First-principles data

an As vacancy near the interface of pseudomorphic Al0.25Ga0.75As on GaAs(001), 7.8 Å into the Al0.25Ga0.75As from interface 2, at a site bonded to 1 Al + 3 Ga
functional: TASK
remark: one site in one model; a metastable level in HSE06; not converged with the cell's size; the same calculation in HSE06 missed its lab check
(-1/-2) charge transition level above the VBM of GaAs: 1.05 eV
(-2/-3) charge transition level above the VBM of GaAs: 1.06 eV